First-principles data

Within DFT-r2SCAN, an O atom (bonded to 4 Zn; 3.67 Å from the defect) at an O vacancy (charge +2; the missing O was bonded to 1 Ga and 2 Zn; nearest metals Zn at 2.4 Å, Ga at 2.4 Å, Zn at 3.0 Å, Zn at 3.2 Å and Zn at 3.5 Å) in amorphous Ga-Zn oxide (Ga:Zn = 1:2) (remark: not checked against measurements; a learned potential made the glass; without the cell's charged background, about 0.2 eV higher per unit of positive charge; with the core hole its sign may differ) is found to have an initial-state chemical shift of the O 1s binding energy from its mean in the defect-free film of 0.15 eV and an O 1s binding energy shift without final-state effects, relative to the same atom in the absence of the defect of 0.18 eV.
Within DFT-r2SCAN, an O atom (bonded to 2 Ga and 2 Zn; 3.36 Å from the defect) at an O vacancy (charge +2; the missing O was bonded to 3 Ga and 1 Zn; nearest metals Ga at 2.1 Å, Ga at 2.3 Å, Ga at 2.3 Å, Zn at 2.4 Å and Ga at 3.0 Å) in amorphous In-Ga-Zn-O (In:Ga:Zn = 1:3:2) (remark: not checked against measurements; a learned potential made the glass; without the cell's charged background, about 0.2 eV higher per unit of positive charge; with the core hole its sign may differ) is found to have an initial-state chemical shift of the O 1s binding energy from its mean in the defect-free film of 0.60 eV and an O 1s binding energy shift without final-state effects, relative to the same atom in the absence of the defect of 0.60 eV.
Within DFT-r2SCAN, an O atom (bonded to 3 In and 1 Zn; 3.93 Å from the defect) at an O vacancy holding two H (charge +2; as one H on metal and a hydroxyl; the missing O was bonded to 1 In and 3 Zn; nearest metals Zn at 1.9 Å, Zn at 2.0 Å, In at 2.2 Å, Zn at 2.2 Å and Zn at 2.8 Å) in amorphous In-Zn oxide (In:Zn = 1:2) (remark: not checked against measurements; a learned potential made the glass; without the cell's charged background, about 0.2 eV higher per unit of positive charge; with the core hole its sign may differ) is found to have an initial-state chemical shift of the O 1s binding energy from its mean in the defect-free film of -0.03 eV and an O 1s binding energy shift without final-state effects, relative to the same atom in the absence of the defect of -0.01 eV.
Within DFT-r2SCAN, an O atom (neighbours Ga at 1.91 Å (which has 5 O), In at 2.00 Å (5 O), In at 2.11 Å (6 O); 2.51 Å from the defect) at interstitial H (charge -1; as H on metal; nearest metals In at 1.8 Å, In at 1.9 Å, In at 2.9 Å, In at 3.0 Å and Ga at 3.7 Å) in non-crystalline In-Ga oxide of metal composition In:Ga = 2:1 (remark: not checked against measurements; a learned potential made the glass; usually not the lowest form at this charge; without the cell's charged background, about 0.2 eV higher per unit of positive charge; with the core hole its sign may differ) is found to have an initial-state chemical shift of the O 1s binding energy from its mean in the defect-free film of -0.79 eV and an O 1s binding energy shift without final-state effects, relative to the same atom in the absence of the defect of -0.76 eV.
Within DFT-r2SCAN, an O atom (bonded to 1 In and 2 Ga; 2.67 Å from the defect) at an O vacancy holding two H (charge 0; as two H on metals; the missing O was bonded to 1 In and 2 Zn; nearest metals Zn at 2.0 Å, In at 2.0 Å, Zn at 2.3 Å, In at 3.2 Å and Ga at 3.5 Å) in amorphous In-Ga-Zn-O (In:Ga:Zn = 3:1:2) (remark: not checked against measurements; a learned potential made the glass; with the core hole its sign may differ) is found to have an initial-state chemical shift of the O 1s binding energy from its mean in the defect-free film of 0.01 eV and an O 1s binding energy shift without final-state effects, relative to the same atom in the absence of the defect of -0.14 eV.
Within DFT-r2SCAN, an O atom (bonded to 1 Ga and 2 Zn; 3.06 Å from the defect) at an O vacancy holding one H (charge -1; as H on metal; the missing O was bonded to 3 Ga; nearest metals Ga at 1.5 Å, Ga at 2.0 Å, Zn at 2.7 Å, Ga at 2.8 Å and Zn at 3.4 Å) in non-crystalline Ga-Zn oxide of metal composition Ga:Zn = 2:1 (remark: not checked against measurements; a learned potential made the glass; metals trap two of the electrons; without the cell's charged background, about 0.2 eV higher per unit of positive charge; with the core hole its sign may differ) is found to have an initial-state chemical shift of the O 1s binding energy from its mean in the defect-free film of -0.83 eV and an O 1s binding energy shift without final-state effects, relative to the same atom in the absence of the defect of -0.38 eV.
An O atom (bonded to 3 Ga; to 2 Ga without the defect; 2.08 Å from the defect) at interstitial H (charge -1; as H on metal; nearest metals Ga at 1.5 Å, Ga at 2.5 Å, Ga at 2.8 Å, Ga at 3.2 Å and Ga at 3.4 Å) in non-crystalline Ga2O3 was studied in DFT-r2SCAN (remark: not checked against measurements; a learned potential made the glass; usually not the lowest form at this charge; without the cell's charged background, about 0.2 eV higher per unit of positive charge; with the core hole its sign may differ), where its initial-state chemical shift of the O 1s binding energy from its mean in the defect-free film equals -0.82 eV and its O 1s binding energy shift without final-state effects, relative to the same atom in the absence of the defect equals -0.36 eV.
Within DFT-r2SCAN, an O atom (bonded to 4 Zn; 2.50 Å from the defect) at interstitial H (charge -1; as H on metal; nearest metals Zn at 1.7 Å, In at 1.9 Å, Zn at 2.7 Å, Zn at 2.8 Å and Zn at 3.0 Å) in amorphous In-Zn oxide (In:Zn = 1:5) (remark: not checked against measurements; a learned potential made the glass; usually not the lowest form at this charge; includes a lasting rearrangement of the glass; without the cell's charged background, about 0.2 eV higher per unit of positive charge; with the core hole its sign may differ) is found to have an initial-state chemical shift of the O 1s binding energy from its mean in the defect-free film of -0.06 eV and an O 1s binding energy shift without final-state effects, relative to the same atom in the absence of the defect of -0.12 eV.
Within DFT-r2SCAN, an O atom (bonded to 2 In and 2 Zn; 3.74 Å from the defect) at an O vacancy with one H 2.3 Å away (charge -1; as H on metal; the missing O was bonded to 1 In and 3 Zn; the metals nearest to the vacant site are In at 1.5 Å, Zn at 1.7 Å, Zn at 1.9 Å, Zn at 2.4 Å and Zn at 3.4 Å) in non-crystalline In-Zn oxide of metal composition In:Zn = 1:1 (remark: not checked against measurements; a learned potential made the glass; it may ionize in a larger cell; metals trap two of the electrons, and in HSE06 such forms are almost never as stable as charge +1; without the cell's charged background, about 0.2 eV higher per unit of positive charge; with the core hole its sign may differ) is found to have an initial-state chemical shift of the O 1s binding energy from its mean in the defect-free film of 0.06 eV and an O 1s binding energy shift without final-state effects, relative to the same atom in the absence of the defect of -0.03 eV.
An O atom (bonded to 4 In; 3.18 Å from the defect) at an O vacancy holding one H (charge +1; as H on metal; the missing O was bonded to 3 In; nearest metals In at 2.1 Å, In at 2.2 Å, In at 2.5 Å, Zn at 3.1 Å and Zn at 3.1 Å) in amorphous In-Zn oxide (In:Zn = 2:1) was studied in DFT-r2SCAN (remark: not checked against measurements; a learned potential made the glass; without the cell's charged background, about 0.2 eV higher per unit of positive charge; with the core hole its sign may differ), where its initial-state chemical shift of the O 1s binding energy from its mean in the defect-free film equals 0.12 eV and its O 1s binding energy shift without final-state effects, relative to the same atom in the absence of the defect equals 0.03 eV.
Within DFT-r2SCAN, an O atom (bonded to 1 Ga and 2 Zn; 3.23 Å from the defect) at an O vacancy holding one H (charge +1; as H on metal; the missing O was bonded to 2 Ga and 1 Zn; nearest metals Ga at 1.8 Å, Ga at 2.7 Å, Zn at 3.0 Å, Zn at 3.5 Å and Ga at 3.6 Å) in amorphous Ga-Zn oxide (Ga:Zn = 1:1) (remark: not checked against measurements; a learned potential made the glass; without the cell's charged background, about 0.2 eV higher per unit of positive charge; with the core hole its sign may differ) is found to have an initial-state chemical shift of the O 1s binding energy from its mean in the defect-free film of -0.18 eV and an O 1s binding energy shift without final-state effects, relative to the same atom in the absence of the defect of 0.11 eV.
An O atom (bonded to 3 Ga; 2.60 Å from the defect) at interstitial H (charge -1; as a hydroxyl; nearest metals In at 2.4 Å, Ga at 2.4 Å, Ga at 2.5 Å, Ga at 2.8 Å and Ga at 3.1 Å) in non-crystalline In-Ga oxide of metal composition In:Ga = 1:1 was studied in DFT-r2SCAN (remark: not checked against measurements; a learned potential made the glass; it may ionize in a larger cell; metals trap two of the electrons, and in HSE06 such forms are almost never as stable as charge +1; without the cell's charged background, about 0.2 eV higher per unit of positive charge; with the core hole its sign may differ), where its initial-state chemical shift of the O 1s binding energy from its mean in the defect-free film equals 0.40 eV and its O 1s binding energy shift without final-state effects, relative to the same atom in the absence of the defect equals -0.68 eV.
Within DFT-r2SCAN, an O atom (bonded to 3 Ga; 3.71 Å from the defect) at interstitial H (charge +1; as a hydroxyl; nearest metals Ga at 2.3 Å, Ga at 2.4 Å, Ga at 2.6 Å, Zn at 2.6 Å and Ga at 3.1 Å) in non-crystalline Ga-Zn oxide of metal composition Ga:Zn = 5:1 (remark: not checked against measurements; a learned potential made the glass; without the cell's charged background, about 0.2 eV higher per unit of positive charge; with the core hole its sign may differ) is found to have an initial-state chemical shift of the O 1s binding energy from its mean in the defect-free film of -0.21 eV and an O 1s binding energy shift without final-state effects, relative to the same atom in the absence of the defect of 0.14 eV.
An O atom (bonded to 2 In, 1 Ga and 1 Zn; 2.58 Å from the defect) at an O vacancy holding one H (charge +1; as H on metal; the missing O was bonded to 1 In, 2 Ga and 1 Zn; nearest metals Ga at 1.9 Å, In at 2.4 Å, Zn at 2.5 Å, Ga at 2.6 Å and Ga at 3.5 Å) in amorphous In-Ga-Zn-O (In:Ga:Zn = 3:2:1) was studied in DFT-r2SCAN (remark: not checked against measurements; a learned potential made the glass; without the cell's charged background, about 0.2 eV higher per unit of positive charge; with the core hole its sign may differ), where its initial-state chemical shift of the O 1s binding energy from its mean in the defect-free film equals 0.56 eV and its O 1s binding energy shift without final-state effects, relative to the same atom in the absence of the defect equals 0.40 eV.
An O atom (neighbours Ga at 2.04 Å (which has 5 O), In at 2.15 Å (6 O), In at 2.18 Å (6 O), In at 2.22 Å (6 O)) in non-crystalline In-Ga oxide of metal composition In:Ga = 3:1 (pristine structure from quench run 5) was studied in DFT-r2SCAN (remark: not checked against measurements; a learned potential made the glass), where its initial-state chemical shift of the O 1s binding energy from its mean in the defect-free film equals 0.30 eV.
An O atom (bonded to 4 In; 2.69 Å from the defect) at an O vacancy holding one H (charge +1; as H on metal; the missing O was bonded to 4 In; nearest metals In at 2.0 Å, In at 2.1 Å, In at 2.2 Å, In at 2.9 Å and In at 3.5 Å) in amorphous In2O3 was studied in DFT-r2SCAN (remark: not checked against measurements; a learned potential made the glass; without the cell's charged background, about 0.2 eV higher per unit of positive charge; with the core hole its sign may differ), where its initial-state chemical shift of the O 1s binding energy from its mean in the defect-free film equals 0.39 eV and its O 1s binding energy shift without final-state effects, relative to the same atom in the absence of the defect equals 0.24 eV.
Within DFT-r2SCAN, an O atom (bonded to 1 In, 1 Ga and 1 Zn; 3.43 Å from the defect) at an O vacancy (charge 0; the missing O was bonded to 1 In, 1 Ga and 2 Zn; nearest metals In at 1.6 Å, Ga at 1.9 Å, Zn at 2.1 Å, Zn at 2.1 Å and Zn at 3.5 Å) in amorphous In-Ga-Zn-O (In:Ga:Zn = 1:3:6) (remark: not checked against measurements; a learned potential made the glass; with the core hole its sign may differ) is found to have an initial-state chemical shift of the O 1s binding energy from its mean in the defect-free film of -0.28 eV and an O 1s binding energy shift without final-state effects, relative to the same atom in the absence of the defect of 0.08 eV.
Within DFT-r2SCAN, an O atom (bonded to 2 In and 2 Ga; 2.66 Å from the defect) at an O vacancy with one H 4.6 Å away (charge +1; as H on metal; the missing O was bonded to 1 In and 3 Zn; the metals nearest to the vacant site are Zn at 1.9 Å, Zn at 2.3 Å, In at 2.6 Å, Zn at 2.9 Å and Ga at 3.2 Å) in a-InGaZnO4 model prepared by cooling at 270 K/ps (remark: not checked against measurements; a learned potential made the glass; includes a lasting rearrangement of the glass; without the cell's charged background, about 0.2 eV higher per unit of positive charge; with the core hole its sign may differ) is found to have an initial-state chemical shift of the O 1s binding energy from its mean in the defect-free film of 0.29 eV and an O 1s binding energy shift without final-state effects, relative to the same atom in the absence of the defect of -0.15 eV.
Within DFT-r2SCAN, an O atom (bonded to 1 In and 2 Ga; 3.68 Å from the defect) at an O vacancy (charge +2; the missing O was bonded to 2 In, 1 Ga and 1 Zn; nearest metals In at 2.3 Å, Zn at 2.3 Å, In at 2.9 Å, Ga at 2.9 Å and Ga at 3.4 Å) in amorphous In-Ga-Zn oxide (In:Ga:Zn = 2:3:1) (remark: not checked against measurements; a learned potential made the glass; without the cell's charged background, about 0.2 eV higher per unit of positive charge; with the core hole its sign may differ) is found to have an initial-state chemical shift of the O 1s binding energy from its mean in the defect-free film of 0.18 eV and an O 1s binding energy shift without final-state effects, relative to the same atom in the absence of the defect of 0.52 eV.
An O atom (bonded to 2 In, 1 Ga and 1 Zn; 3.15 Å from the defect) at interstitial H (charge -1; as H on metal; nearest metals Zn at 1.7 Å, In at 1.8 Å, Ga at 2.8 Å, In at 3.3 Å and In at 3.4 Å) in amorphous In-Ga-Zn-O (In:Ga:Zn = 4:1:1) was studied in DFT-r2SCAN (remark: not checked against measurements; a learned potential made the glass; usually not the lowest form at this charge; without the cell's charged background, about 0.2 eV higher per unit of positive charge; with the core hole its sign may differ), where its initial-state chemical shift of the O 1s binding energy from its mean in the defect-free film equals 0.44 eV and its O 1s binding energy shift without final-state effects, relative to the same atom in the absence of the defect equals 0.01 eV.
An O atom (bonded to 2 In and 1 Ga; 3.32 Å from the defect) at an O vacancy (charge +2; the missing O was bonded to 2 In and 1 Zn; nearest metals Zn at 1.9 Å, In at 2.2 Å, In at 2.3 Å, In at 3.2 Å and In at 3.5 Å) in amorphous In-Ga-Zn oxide (In:Ga:Zn = 10:1:1) was studied in DFT-r2SCAN (remark: not checked against measurements; a learned potential made the glass; without the cell's charged background, about 0.2 eV higher per unit of positive charge; with the core hole its sign may differ), where its initial-state chemical shift of the O 1s binding energy from its mean in the defect-free film equals 0.10 eV and its O 1s binding energy shift without final-state effects, relative to the same atom in the absence of the defect equals 0.16 eV.
An O atom (bonded to 3 Ga; 2.62 Å from the defect) at interstitial H (charge -1; as a hydroxyl; nearest metals Ga at 2.4 Å, Ga at 2.6 Å, In at 2.6 Å, Ga at 2.7 Å and In at 3.0 Å) in non-crystalline In-Ga oxide of metal composition In:Ga = 1:2 was studied in DFT-r2SCAN (remark: not checked against measurements; a learned potential made the glass; metals trap two of the electrons, and in HSE06 such forms are almost never as stable as charge +1; without the cell's charged background, about 0.2 eV higher per unit of positive charge; with the core hole its sign may differ), where its initial-state chemical shift of the O 1s binding energy from its mean in the defect-free film equals 0.56 eV and its O 1s binding energy shift without final-state effects, relative to the same atom in the absence of the defect equals 0.13 eV.
An O atom (bonded to 1 In and 2 Ga; 3.31 Å from the defect) at an O vacancy (charge 0; the missing O was bonded to 3 Ga; nearest metals Ga at 1.4 Å, Ga at 1.7 Å, Ga at 2.4 Å, Ga at 3.5 Å and In at 3.6 Å) in amorphous In-Ga-Zn-O (In:Ga:Zn = 1:4:1) was studied in DFT-r2SCAN (remark: not checked against measurements; a learned potential made the glass; with the core hole its sign may differ), where its initial-state chemical shift of the O 1s binding energy from its mean in the defect-free film equals -0.16 eV and its O 1s binding energy shift without final-state effects, relative to the same atom in the absence of the defect equals 0.19 eV.
An O atom (bonded to 1 In and 3 Zn; 3.84 Å from the defect) at interstitial H (charge +1; as a hydroxyl; nearest metals Zn at 2.4 Å, Zn at 2.4 Å, Zn at 2.6 Å, In at 2.6 Å and In at 2.9 Å) in non-crystalline In-Zn oxide of metal composition In:Zn = 1:3 was studied in DFT-r2SCAN (remark: not checked against measurements; a learned potential made the glass; without the cell's charged background, about 0.2 eV higher per unit of positive charge; with the core hole its sign may differ), where its initial-state chemical shift of the O 1s binding energy from its mean in the defect-free film equals 0.41 eV and its O 1s binding energy shift without final-state effects, relative to the same atom in the absence of the defect equals -0.03 eV.